First-principles data

Calculations on B4 MgO(11-20) (13.2 Å film) with DFT-r2SCAN yield a calculated band gap of 3.83 eV. Measurements on bulk MgO (Fm-3m) find a band gap of 7.7 eV (approximate).
Calculations on HgZnSSe (R3m) with r2SCANh+D4 yield a calculated largest energy gap near the Fermi level of 0.792 eV and a calculated occupied-unoccupied gap of 0.792 eV.
Calculations on Ga substituting for Cd (next to 4 Te) in Mg2Cd2STe3 (Pmm2) (1 in 8) with DFT-PBEsol (remark: doubtful) yield a cell spin magnetic moment of 0.497 Bohr magnetons and a max. atomic spin moment ms of 0.116 Bohr magnetons.
Calculations on Cr3Ga (Pm-3n) with DFT-PBE yield a N(E) within ~0.4 eV of EF of 0.662 states/eV per atom.
Calculations on the (10-10) surface of ZrTi2N3 (P-3m1) (10.6 Å film) with DFT-PBEsol yield a surface energy σ of 2.90 J m⁻².
Calculations on Pb2Si3Ge5 (Cm) with PET-OMat-S (machine-learned potential) yield a GH of 30.06 GPa, a Young's modulus (Voigt–Reuss–Hill average) of 75.69 GPa, an ω_max(Γ) of the simulation cell of 364.7 cm^-1, a Poisson's ratio from the Hill-averaged bulk and shear moduli of 0.259, a longitudinal sound speed in the polycrystalline material of 4.092 km s⁻¹ and a shear sound speed (polycrystalline) of 2.334 km s⁻¹.
With PBE0@PBE, we obtain for a neutral O self-interstitial (O_i) in Li2TaNbO6 (R3) (40-atom cell) a calculated largest energy gap near the Fermi level of 5.626 eV and a calculated occupied-unoccupied gap of 5.626 eV.
Calculations on a thin film exposing the (101) face of CuO (about 10 Å thick) with DFT-PBE yield a work function of 5.45 eV.
With MACE-MPA-0 (machine-learned potential), we obtain for CsErS4 (P4/nbm) (remark: not the ground state) a V/N of 25.7 Å³ per atom.
Calculations on MgCd2ZnTe4 (I-4) with DFT-PBEsol yield an a-axis lattice constant of 6.365 Å, a c of 12.75 Å, a mass density of 5.305 g/cm3, a mean nearest-neighbor separation of 2.698 Å and a mean nearest-neighbour (NN) distance of tellurium for a coordination number of 4 of 2.759 Å.
Calculations on a neutral Sb-on-As antisite in Ge2SbAsTe5 (P3m1) (36-atom cell) with rev-vdW-DF2 yield an average displacement of first-nearest-neighbor atoms away from the defect site of 0.108 Å and a maximum displacement of a host atom from its unrelaxed position of 0.134 Å.
With DFT-HSE06, we obtain for a nanosheet of ZnHgTi2O4Cl4 (remark: doubtful) a CBM depth below vacuum of 5.02 eV.
With DFT (LDA), we obtain for Si at the N position (SiN) (site 2 of 4) in YSc4GaN6 (P2/m) (1 in 12) (remark: doubtful: it includes the strain energy of another functional's geometry) a substitution energy of 5.78 eV.
Calculations on Bi at the Te position (BiTe) in Ga4TeSe3 (P3m1) (1 in 4) with HSEsol (remark: doubtful) yield a cell spin magnetic moment of 0.000 Bohr magnetons and a max. atomic spin moment ms of 0.000 Bohr magnetons.
Calculations on ThCr2Si2-type BaRu2As2(101) (11.8 Å film) with DFT (LDA) yield a N(E) within ~0.2 eV of EF of 0.673 states/eV per atom.
Calculations on Zn at the Ag position (ZnAg) (site 3 of 3) in dyscrasite (Ag3Sb) (Pmm2) (16.7% Zn) with WC yield a N(E) within ~0.4 eV of EF of 0.332 states/eV per atom.
Calculations on the (101) surface of L10 NiFe (P4/mmm) (8.2 Å film) with DFT-PBE yield a calculated band gap of 0.00 eV.
Calculations on a thin film exposing the (111) face of Ir2P (about 10 Å thick) with optB88-vdW yield a work function of 5.27 eV.
With DFT-PBEsol, we obtain for Mg5HgSTe2Se3 (Cm) a directionally averaged hole effective mass (harmonic mean) of 0.451 m0 and a ΔE_mix vs. Cm Mg5HgSTe5 and Cm Mg5HgSSe5 of 20.55 meV per atom.
With DFT-HSE06, we obtain for ZnSnSb2(110) (I-42d) (6.8 Å film) an ionization potential (IP) of 4.91 eV.
Calculations on a nanosheet of P-AuBr (4 layers) with r2SCAN+D3(BJ) yield an ionization potential (IP) of 5.51 eV.
Calculations on HfSSe (P3m1) with DFT (LDA) yield a V/N of 22.0 Å³ per atom.
With r2SCANh, we obtain for neutral antisite Ga on the As sublattice (GaAs) in GaAlPAs (Pmm2) (32-atom cell) (remark: doubtful) a calculated largest energy gap near the Fermi level of 0.376 eV, a cell spin magnetic moment of 0.491 Bohr magnetons and a max. atomic spin moment ms of 0.097 Bohr magnetons.
Calculations on 1T-PtS2 with r2SCAN+D3(BJ) yield an a-axis lattice constant of 3.552 Å, a c of 5.090 Å, a mass density of 7.742 g/cm3, a mean nearest-neighbor separation of 2.387 Å and a mean nearest-neighbour (NN) distance of sulfur for a coordination number of 3 of 2.387 Å. In the lab, it shows a = 3.542, c = 5.043 Å (CdI2 type, single crystal) and a density of 7.85 g/cm³ (300 K).
Calculations on Cd2Zn2Te3Se (R3m) with Stillinger-Weber (force field) yield a V/N of 29.4 Å³ per atom.
With DFT-r2SCAN, we obtain for Ag substituting for Hg (site 1 of 2) in Hg5In2Te8 (I-4m2) (1 in 10) (remark: doubtful: it includes the strain energy of another functional's geometry) a substitution energy of 0.59 eV.
With DFT-r2SCAN, we obtain for a thin film exposing the (010) face of Nb2As3P (about 8 Å thick (on the ordered crystal's own axes)) a work function of 4.54 eV.
With DFT (LDA), we obtain for MgZnO2(010) (Pmc21) (5.6 Å film) an ionization potential (IP) of 5.70 eV.
Calculations on FeSi-type RhSn(001) (5.1 Å film) with DFT-r2SCAN yield a mean nearest-neighbor separation of 2.638 Å, a vertical distance between the film's topmost and bottommost nuclei of 3.453 Å and a shortest nearest-neighbor distance of 2.605 Å.
Calculations on a nanosheet of Tl2O (R-3m) (1 layer) with optB86b-vdW yield a calculated minimum direct energy gap of 1.011 eV.
Calculations on In4AlGa3S2Se6 (P3m1) with B3LYP yield a calculated band gap of 1.58 eV.
With DFT-PBEsol, we obtain for alpha-cristobalite SiO2 an a-axis lattice constant of 5.014 Å, a c of 6.976 Å, a mass density of 2.275 g/cm3, a mean nearest-neighbor separation of 1.630 Å and a shortest nearest-neighbor distance of 1.630 Å. As measured, it has a = 4.971, c = 6.918 Å (tetragonal) and a density of 2.26 g/cm³ (cristobalite, X-ray density, phase in fly ash sintered at 1200 C, X-ray diffraction).